Computed values

According to DFT-PBEsol, tetragonal Ca₃Ga₂O₆ (I4/mmm) has an average volume per atom of 12 Å^3/atom. According to DFT-HSE06, trigonal Cs₂Br₂Cl₃F (P3m1) has an average volume per atom of 46 Å^3/atom.